{"formula": "TiTaN2", "sg": "I4_1/amd", "case": "vacancy-assisted cadmium migration, atomically ordered alloy, impurity substituting for nitrogen and paired with a vacant nitrogen site", "xc": "DFT (r2SCAN)", "remark": "this method missed its lab check", "Q at fixed vacancy concentration [eV]": 2.10}
{"formula": "OsAl", "sg": "Pm-3m", "case": "vacancy-assisted yttrium migration, on the Os sublattice, in a pair with one Os vacancy", "xc": "PBEsol on r2SCAN geometries", "remark": "the same calculation in r2SCAN missed its lab check; an upper bound", "Q at fixed vacancy concentration [eV]": 2.69}
{"formula": "VN", "sg": "P-6m2", "case": "vacancy-assisted osmium migration, substituting for V, as a complex with a vacant V site", "xc": "DFT (r2SCAN)", "remark": "this method missed its lab check", "Q at fixed vacancy concentration [eV]": 2.29}
{"formula": "WC", "sg": "P-6m2", "case": "Cr migration by the vacancy mechanism, on W's site, paired with a vacancy of W", "xc": "PBEsol on r2SCAN geometries", "remark": "the same calculation in r2SCAN missed its lab check", "Q at fixed vacancy concentration [eV]": 3.87}
{"formula": "Ru2Al3", "sg": "I4/mmm", "case": "vacancy-assisted zirconium migration, on the Al sublattice, in a pair with one Al vacancy", "xc": "RPBE on r2SCAN geometries", "remark": "the same calculation in r2SCAN missed its lab check; a lower, disordered structure isn't counted; an upper bound", "Q at fixed vacancy concentration [eV]": 1.25}
{"formula": "RuAl", "sg": "Pm-3m", "case": "vacancy-assisted bismuth migration, on the Ru sublattice, in a pair with one Ru vacancy", "xc": "DFT (r2SCAN)", "remark": "this method missed its lab check; may not be converged with the cell's size; an upper bound", "Q at fixed vacancy concentration [eV]": 2.14}
{"formula": "RuSi", "sg": "Pm-3m", "case": "Be migration by the vacancy mechanism, on Si's site, paired with a vacancy of Si", "xc": "RPBE on r2SCAN geometries", "remark": "the same calculation in r2SCAN missed its lab check; may not be converged with the cell's size", "Q at fixed vacancy concentration [eV]": 2.09}
{"formula": "NbN", "sg": "P-6m2", "case": "vacancy-assisted lanthanum migration, on the Nb sublattice, in a pair with one Nb vacancy", "xc": "RPBE on r2SCAN geometries", "remark": "the same calculation in r2SCAN missed its lab check", "Q at fixed vacancy concentration [eV]": 1.82}
{"formula": "Ni2Al3", "sg": "P-3m1", "case": "Be migration by the vacancy mechanism, on Al's site, paired with a vacancy of Al", "xc": "optB86b-vdW on r2SCAN geometries", "remark": "the same calculation in r2SCAN missed its lab check; an upper bound", "Q at fixed vacancy concentration [eV]": 0.92}
{"formula": "HfN", "sg": "Fm-3m", "case": "vacancy-assisted scandium migration, on the Hf sublattice, in a pair with one Hf vacancy", "xc": "PBEsol on r2SCAN geometries", "remark": "the same calculation in r2SCAN missed its lab check", "Q at fixed vacancy concentration [eV]": 4.82}
{"formula": "Mo2C", "sg": "Pbcn", "case": "vacancy-assisted scandium migration, replacing molybdenum, paired with a molybdenum vacancy, with a < c < b", "xc": "PBEsol on r2SCAN geometries", "remark": "the same calculation in r2SCAN missed its lab check", "Q at fixed vacancy concentration [eV]": 2.71}
{"formula": "HfC", "sg": "Fm-3m", "case": "vacancy-assisted rhodium migration, on the Hf sublattice, in a pair with one Hf vacancy", "xc": "PBEsol on r2SCAN geometries", "remark": "the same calculation in r2SCAN missed its lab check; a lower path may be missing", "Q at fixed vacancy concentration [eV]": 2.99}